| crystal | symmetry | system | functional | remark | result |
|---|---|---|---|---|---|
| Cu_4 on W(110)-(2×1)-O (0.5 ML, threefold hollow sites) | - | lowest-energy structure found, unreacted with the surface | r2SCAN+rVV10 | this method missed its lab check; a larger cell may hold a lower, longer shape | binding energy per atom relative to isolated adatoms (positive = bound) 0.17 eV; E_(N−1) + E_1 − E_N (adsorbed clusters and isolated adatom) -0.08 eV; excess energy per atom relative to the bulk metal 0.78 eV; per-atom atomisation energy of the adsorbed cluster into gas-phase atoms, leaving the clean slab 3.36 eV; energy required to break up into separate 2- and 2-atom clusters on the surface -0.04 eV |
| Ru | P63/mmc | free-standing 0.64 nm thick (0001) film, 3 atomic layers, with 7.9 F atoms/nm² adsorbed in an ordered layer on the top face | r²SCAN | this method missed its lab check on elements' work functions | work function Φ averaged over both faces 5.87 eV |
| bare MgO(100) | - | surface Mg atom (bonded to 5 O, and to F of the adsorbate; 0.2 Å above the adsorbate-free surface's top heavy atom) beside reacted HF (split into F (on Mg) and H (on O)), coverage 0.71 per nm² | r2SCAN on r2SCAN+rVV10 geometries | other products may be lower | ground-state Bader charge of Mg 1.68 e; final-state partial charge on Mg from Bader analysis, including the charge of the core hole 2.29 e |
| *Ti(CH3)(NH3)Cl3 → *Ti(CH3)(NH2)Cl3 + *H on the N/Ti-terminated TiN(100) facet | - | - | harmonic transition-state theory on optB88-vdW//rev-vdW-DF2 | the same calculation in rev-vdW-DF2 missed its lab check on barriers | log₁₀ of the forward rate constant k_f (s⁻¹) at 200 °C -1.4; log₁₀ of the forward rate constant k_f (s⁻¹) at 300 °C 1.0; log₁₀ of the forward rate constant k_f (s⁻¹) at 400 °C 2.7; log10 of the backward rate constant in site⁻¹ s⁻¹ at 300 °C and unit coverages 3.4 |
| substitutional Ta at a site 2.5 Å below the Cu(110) surface | - | - | rev-vdW-DF2 | this method missed its lab check on pure metals | substitutional formation energy E_form (Ta supplied by solid tantalum, Cu removed to solid copper) 1.00 eV; energy of segregation from the corresponding site 3.7 Å deep to this site (negative if favorable) -0.19 eV |
| aqueous reaction HF + H14OSi9 (SMILES O[Si]12[SiH2][SiH]3[SiH2][SiH]([SiH2][SiH]1[SiH2]3)[SiH2]2) → H15FOSi9 (SMILES O[Si]1(F)[SiH2][SiH]2[SiH2][SiH]([SiH3])[SiH2][SiH]1[SiH2]2) | - | solutes in molecular (undissociated) form, 1 M in pure water, implicit solvation only | ωB97M-V/C-PCM//B3LYP-D4 | checked against only a few measurements | Gibbs free energy of reaction at 25 °C -105.2 kJ/mol |
| rhodium metal (Rh) | Fm-3m | Mg_Rh at the 60° 1/2⟨110⟩ dislocation, slip vector 1/2⟨110⟩ on (111), line sense along ⟨110⟩, one defect per 8.0 Å of dislocation length | RPBE on PBEsol geometries | the same calculation in r2SCAN missed its lab check in other metals | binding energy to the dislocation (positive = attractive) 0.46 eV |
| silicon nitride (Si3N4) | P63/m | isostructural with β-Si3N4, [0001] tensile strain under uniaxial stress conditions | r²SCAN | - | [2-1-10] lateral strain at a longitudinal tensile strain of 1% -0.2 %; [2-1-10] lateral strain at a longitudinal tensile strain of 2.5% -0.4 %; [2-1-10] lateral strain at a longitudinal tensile strain of 5% -0.9 %; [2-1-10] lateral strain at a longitudinal tensile strain of 7.5% -1.4 %; [2-1-10] lateral strain at a longitudinal tensile strain of 10% -1.8 %; [2-1-10] lateral strain at a longitudinal tensile strain of 12.5% -2.3 % |
| gas-phase dissociative ionization e⁻ + Si(NMe2)(OH) → Si(OH) + NMe2⁺ + 2 e⁻ | - | - | B2GP-PLYP-D3(BJ)//ωB97X-D3(BJ) | not checked against measurements; a ground state's spin is unsure; the ion is taken intact, though it has a lower isomer | E_th (thermochemical, 0 K) 12.82 eV |
| TaN | P-6m2 | WC-type structure, under a constant hydrostatic pressure of 4 GPa, in tension along [2-1-10], other stresses relaxed, stress and strain counted from the hydrostatic state | PBEsol | not checked against measurements | ideal tensile strength (first maximum of the true stress) 66.6 GPa; critical engineering strain ε_c at peak tensile stress 22.5 % |
| isolated C⁰–Ni⁰ atom pair | - | lowest state found, impact parameter b = 0, vs. E_cm | scalar-relativistic CCSD(T) | not checked against measurements | r_min(E = 1 eV) 1.218 Å; r_min(E = 3 eV) 1.167 Å; r_min(E = 10 eV) 1.051 Å; r_min(E = 30 eV) 0.888 Å; r_min(E = 100 eV) 0.690 Å; r_min(E = 300 eV) 0.524 Å |
| amorphous In-Ga-Zn oxide (In:Ga:Zn = 1:4:1) | - | O atom (neighbours Zn at 1.94 Å (which has 4 O), In at 2.04 Å (5 O), In at 2.11 Å (6 O); 2.64 Å from the defect) at interstitial H (charge -1; as H on metal; nearest metals Ga at 1.6 Å, Ga at 2.9 Å, Ga at 3.1 Å, In at 3.2 Å and In at 3.2 Å) | LAK ΔSCF on r2SCAN geometries | not checked against measurements; a learned potential made the glass; usually not the lowest form at this charge; includes a lasting rearrangement of the glass; without the cell's charged background, about 0.2 eV higher per unit of positive charge | O 1s chemical shift in binding energy, referenced to the average of all O sites in the defect-free film -0.81 eV |
| silicon (Si) | - | N_Si center, charge 0, spin 1/2, about C3v symmetry, nucleus: N with 3 Si at 1.84 Å, part of the defect, 3.14 Å from the atom with the most spin | r2SCAN on HSE06 geometries | - | ¹⁴N nuclear quadrupole coupling constant -2.98 MHz; net unpaired spin inside the atomic Voronoi polyhedron 0.071 electrons |
| gaseous Ti(NH2)3⁻ | - | singlet, anion of: triamidotitanium | PBE0-D3(BJ)//ωB97X-D3(BJ) | a ground state's spin is unsure; more diffuse functions might bind the anion more; the ion is at best metastable | E_el(S = 1) − E_el(S = 0) -0.10 eV |
| gaseous MnCl(CO)5⁺ | - | doublet, cation of: pentacarbonylchloromanganese | ωB97X-D3(BJ) | a ground state's spin is unsure | Mn-Cl internuclear distance 2.215 Å; min. Mn-C distance (centre to ligand) 1.964 Å; longest Mn(center)–C(ligand) distance 1.982 Å; smallest ∠(C–Mn–C) 86 degrees; widest C–Mn–C angle 174 degrees; minimum bond angle θ(C–Mn–Cl) 87 degrees |
| amorphous Si2N2O | - | one He atom, at one cell's bottleneck, in a ring of 5 Si, 4 N and 1 O atoms, centred 2.1 Å from the nearest atom of the undisturbed glass, closest contact He to N 2.23 Å | r2SCAN+rVV10 | a learned potential made the glass | distance covered in the barrier-crossing hop 5.4 Å; Δr_max of the glass atoms (initial to final state of the jump) 0.1 Å; ΔE‡ for that one hop from the shallower to the deeper site (coarser settings) 0.39 eV; hopping barrier for that one jump from its deeper minimum, using coarser settings 0.74 eV |
| aqueous cleavage of the Si-O bond of Si(OH)-O at a corner of the cube Si8O12, whose other corners bear H (a cluster model of SiO2) by H3PO4 | - | 3 additional explicit water molecules, 1 M etchant, associative mechanism | ωB97M-V/C-PCM//B3LYP-D4 | this method missed its lab check | overall free-energy barrier ΔG‡ (25 °C, largest climb from the reactants or any earlier minimum) 83.8 kJ/mol; per-bond log10 TST rate (rate in s⁻¹) for 1 M etchant at T = 25 °C -1.9 |
| gas-phase reaction SiHF3 → SiF2 + HF | - | - | rev-vdW-DF2//PBE0-D3(BJ) | the same calculation in ωB97M-V missed its lab check on main-group barriers | activation enthalpy of an individual reaction step at 298 K 318.9 kJ/mol |
| wz-GaN with a cation-site Gd concentration of 33.3% | - | (0001) film, -2% biaxial strain, one Ga32Gd16N48 SQS, single-domain | r2SCAN+rVV10 | - | piezoelectric tensor component e33 at fixed internal coordinates -0.98 C m⁻²; ion-relaxation contribution to e33 1.98 C m⁻²; clamped-ion elastic stiffness C33 352 GPa |
| BH2F* on Mo(321) | - | - | detailed balance with unit sticking on r2SCAN+rVV10//rev-vdW-DF2 | the same calculation in rev-vdW-DF2 missed its lab check on binding energies | log10 of the rate constant for desorption in s⁻¹ at 200 °C -6.8; log10 of the rate constant for desorption in s⁻¹ at 300 °C -2.7; log10 of the rate constant for desorption in s⁻¹ at 400 °C 0.1 |
| elementary step C2H6* → 2CH3* on the Ir(111) surface | - | - | r2SCAN+rVV10//rev-vdW-DF2 | the same calculation in rev-vdW-DF2 missed its lab check; only an estimate, as no saddle converged | transition-state energy relative to the adsorbed reactant 1.64 eV; transition-state level on the energy profile, with the gas-phase reactant as zero 1.28 eV |
| dicopper antimonide (Cu2Sb) | P4/nmm | r2SCAN-optimized geometry | r2SCAN + spin-orbit coupling | - | (ρ₀λ)_a, constant mean free path 11.0 ×10⁻¹⁶ Ω m²; product of bulk resistivity and electron mean free path for current along c, with constant mean free path 15.0 ×10⁻¹⁶ Ω m²; resistivity times electron mean free path (same λ for all states, from the directional mean of the conductivity) 12.0 ×10⁻¹⁶ Ω m² |
| otherwise H-covered 4H-SiC(0001) | - | reaction SiHCl(g) → SiHCl* (addition to dangling bonds; the Si atom bridges the two sites) at two neighbouring top atoms (bare Si and bare Si), lateral cell area of 0.98 nm² | HSE06-D3(BJ)//r2SCAN+rVV10 | not checked against measurements; its electronic state is in doubt | overall reaction energy, from the separated reactants to the product -4.16 eV |
| gadolinium-doped tetragonal ZrO2 (space group P42/nmc) with Gd on 12.5% of its cation sites and compensating vacancies on 3.12% of its O sites | - | on a (111) polar-phase template at +2% epitaxial strain, in its own energetically favored orientation, one Zr28Gd4O62 quasirandom configuration | PBEsol | the same calculation in r2SCAN+rVV10 missed its lab check; the tetragonal cell is distorted, and is tetragonal only on average | orientationally averaged static dielectric constant, clamped cell 41.0; strain-clamped static relative permittivity normal to the film, c axis at about 55° to the normal 27.2; minimum principal value of the static relative permittivity tensor at fixed strain 25.6; intermediate principal value of the clamped static dielectric tensor 33.9; highest principal static relative permittivity at constant strain 63.6 |